Calculated properties

r²SCAN+rVV10 run on Rh(100) + 13.9 F/nm² (adsorbed on the bare surface), 1.15 nm² slab cell (remark: from a provisional projection; its electronic state is in doubt) finished: average F–Rh ICOHP of added F bonded to 2 Rh = -2.26 eV, ⟨ICOBI⟩(F–Rh), added F, CN_Rh = 2 = 0.26